Calculations on BeIn₂S₄ in I-4, No. 82 with DFT-r2SCAN yield an electronic permittivity by r2SCAN of 5.56.
Calculations on Li₂CrO₄ in Fd-3m, No. 227 with DFT-r2SCAN yield an electronic permittivity by r2SCAN of 3.58.
With DFT-r2SCAN, we obtain for Zn₃As₂ in P4₂/nmc, No. 137 an electronic permittivity by r2SCAN of 16.16.
Calculations on thiogallate-type CdAl₂S₄ with DFT-r2SCAN yield an electronic permittivity by r2SCAN of 4.64.